Computed values

hybrid DFT (HSE06) run on ordered Hf2.5Zr0.5CN2 [P-3m1, #164], neutral missing Hf atom (V_Hf) (site 1 of 3), 36-atom cell, from the pure elements (remark: doubtful: it includes the strain energy of another functional's geometry) finished: formation energy = 2.2 eV
DFT (LDA) run on AsAu2KO4 [I-42m, #121] finished: density of states within about 0.4 eV of the Fermi level = 0.213 states/eV per atom
DFT (r2SCAN) run on MgAu4CuAl2 [R-3m], (10-10) surface, 6.4 Å film finished: theoretical band gap = 0.0 eV
optB88-vdW run on Ca2Cu9Sr [C2/m, #12], (100) face, 12.6 Å film (remark: doubtful: it includes the strain energy of another functional's geometry) finished: surface energy = 1.2 J/m²
DFT-PBEsol run on S2Sc3 [R-3m, #166], (11-20) face, 3.6 Å film finished: surface energy = 1.3 J/m²
HSE12 run on Ca2Ni3RhSb4 [P-4m2, #115] finished: density of states within about 0.4 eV of the Fermi level = 0.394 states/eV per atom
hybrid DFT (HSE06) run on Y2CoAl [P4/mmm], Hg substituting for Al, 1 in 8 finished: density of states within about 0.4 eV of the Fermi level = 0.403 states/eV per atom, spin polarisation near the Fermi level = 19.11 %, net spin moment of the cell = 7.751 μB, largest spin moment on one atom = 1.793 μB
DFT (r2SCAN) run on Al2InY5 [Fmmm, #69], neutral missing Y atom (V_Y) (9-fold site), 32-atom cell finished: mean outward shift of the defect site's first shell of neighbours = -0.070 Å, largest shift of a host atom = 0.343 Å